Calculated properties

At the HSE06 level, the (010) surface of Cd2Hg3S3Se2 (Imm2) (6.3 Å film) shows a calculated bandgap of 1.6 eV.
According to PBEsol, Mg2 Pd3 Sn2 (R3m) has a density of electronic states g(E) within roughly 0.4 eV on either side of the Fermi level of 0.376 states/eV per atom.
At the r2SCAN level, As substituting for S in Mn2GeS4 (I41/amd) (1 in 16) shows a density of electronic states g(E) within roughly 0.4 eV on either side of the Fermi level of 0.508 states/eV per atom, a spin polarization ratio near the Fermi energy of 14.23 %, a total spin magnetic moment of the cell of 30.2 μB and a largest atomic spin magnetic moment of 3.690 μB.
According to WC, Al1 As3 Ga4 P2 (Cm) (remark: doubtful: it includes the strain energy of another functional's geometry) has an E_form of -0.4 eV/atom.